Simulation summary

formula  symmetry  system  method  result
Ca-Fe-Mo-Bi compound Ca$_2$FeMoBi$_4$  P-4m2, No. 115  at a pressure of 6 GPa  GGA-PBE  a-axis lattice constant 4.324 angstrom; c-axis length 10.26 angstrom; density ρ 9.239 g/cm^3; mean nearest-neighbour distance 2.948 angstrom
C2 Si1 Ti1  P6$_3$mc, No. 186  (0001)-plane biaxial strain: +2%  GGA-PBE  a-axis lattice constant 3.302 angstrom; c-axis length 10.23 angstrom; density ρ 3.439 g/cm^3; mean nearest-neighbour distance 1.934 angstrom; shortest C–neighbor distance in the first coordination shell 1.882 angstrom; longest C bond length in the first coordination shell 2.121 angstrom
yttrium lutetium tantalum oxide YLuTa$_2$O$_8$  C2, No. 5  (001)-plane biaxial strain: +1.2%  r²SCAN  a-axis lattice constant 7.051 angstrom; b 11.04 angstrom; c-axis length 5.057 angstrom; density ρ 8.500 g/cm^3; mean nearest-neighbour distance 1.962 angstrom; shortest Y–neighbor distance in the first coordination shell 2.305 angstrom
CoNiTe2  P-3m1  +2% uniaxial strain along [0001]  GGA-PBE  a-axis lattice constant 3.949 angstrom; c-axis length 5.394 angstrom; density ρ 8.498 g/cm^3; mean nearest-neighbour distance 2.634 angstrom; shortest Co–neighbor distance in the first coordination shell 2.619 angstrom; longest Co bond length in the first coordination shell 2.697 angstrom